First-principles data

crystal & symmetry & case & functional & calculated band gap [eV] \\
\hline
InAl4PSb4 & I-4 & (100) surface, 4.8 Å film & HSE06 & 0.00 \\